DFT results

YAlCO (#186) | PBEsol | mean electron mass: 0.47 m_e
SiMoO₅ (#15) | r²SCAN+D3(BJ) | mean electron mass: 1.10 m_e